1. PtPO2F6 (space group Cmmm): HSE06+D3(BJ) (remark: without LO-TO splitting) highest zone-center phonon frequency 1580 cm⁻¹
2. Ti2Sn (space group I4/mmm), +1.2% shear strain between [001] and [100]: DFT-r2SCAN (remark: without LO-TO splitting) highest zone-center phonon frequency 268 cm⁻¹
3. KY$_2$F$_7$ (space group No. 65): DFT-PBEsol (remark: without LO-TO splitting) highest zone-center phonon frequency 508 cm⁻¹
4. MgHfZn (space group P4/nmm): DFT-r2SCAN (remark: without LO-TO splitting) highest zone-center phonon frequency 267 cm⁻¹
5. Ti$_2$Pt$_2$Ni$_2$InAl (space group No. 115): DFT-r2SCAN (remark: without LO-TO splitting) highest zone-center phonon frequency 326 cm⁻¹
6. BaSnF6 (space group R-3m), -2% strain applied along the [11-20] axis: DFT-PBEsol (remark: without LO-TO splitting) highest zone-center phonon frequency 568 cm⁻¹
7. GaAl$_4$P$_5$ (space group No. 82): PET-OMAD-S+D3(BJ) (machine-learned potential) (remark: without LO-TO splitting) highest zone-center phonon frequency 446 cm⁻¹
8. MgZn$_3$S$_4$ (space group No. 215): DFT-r2SCAN (remark: without LO-TO splitting) highest zone-center phonon frequency 365 cm⁻¹
9. Hf$_2$ZrN (space group No. 65), uniaxial [010] strain of +1.2%: DFT-HSE06 (remark: without LO-TO splitting) highest zone-center phonon frequency 629 cm⁻¹
10. TaNi$_6$Sn (space group No. 123), +2% equibiaxial strain in (110), other strain components zero: DFT-r2SCAN (remark: without LO-TO splitting) highest zone-center phonon frequency 239 cm⁻¹
11. GeSi$_6$C (space group No. 156), +1.5% equibiaxial strain in (0001), other strain components zero: PET-MAD-S 1.6 (machine-learned potential) (remark: without LO-TO splitting) highest zone-center phonon frequency 656 cm⁻¹
12. In$_3$AlP$_2$As$_2$ (space group No. 38): PET-OMAD-S (machine-learned potential) (remark: without LO-TO splitting) highest zone-center phonon frequency 363 cm⁻¹